First-principles data

Crystal, System, Method, Remark, Result
GaN(0001) with OH (θ = 3/4) and H2O (θ = 1/4) coadsorbed on separate top-layer Ga atoms, "F atom (in F6Mo; bonded to Mo, and to Ga of the surface; one of 2 alike) of reacted MoF6 (turned into F6MoO (with O from the slab, on Ga)), coverage 0.95 per nm²", r2SCAN ΔSCF on r2SCAN+rVV10 geometries, "its lab check passed, but had no case like this; the slab has an unscreened polarization field; the surface is metastable, as it has a lower form; the slab's own field lowers the top's lines by roughly 0.2 eV against the substrate's; other products may be lower", binding energy Eb of the fluorine 1s level with respect to the vacuum level of the surface without adsorbates (calibrated to one measured line) 689.97 eV
O dangling bond (backed by one Si) near the interface of SiO2 on the polar faces of 4H-SiC, "3.3 Å into the amorphous SiO2 from interface 1, the Si face, (0001), of 4H-SiC against SiO2, total charge +1, reaction: among the atoms of O-H + H on an anion, a step that breaks Si-C, O-H and O-H and forms C-H and O-H", HSE06 + transition-state theory with a kT/h prefactor, "one path at one site in one model; a more direct path may be much lower; an end point may not be fully relaxed; more than one step, with one saddle converged; this method missed its lab check", "base-10 logarithm of the zero-point-corrected forward rate in s⁻¹ at 125 °C -3.3; base-10 logarithm of the zero-point-corrected forward rate in s⁻¹ at 400 °C 3.5; log10 of the reverse-reaction rate per second with zero-point vibrational energy correction, 125 °C -15.2; log10 of the reverse-reaction rate per second with zero-point vibrational energy correction, 400 °C -3.5"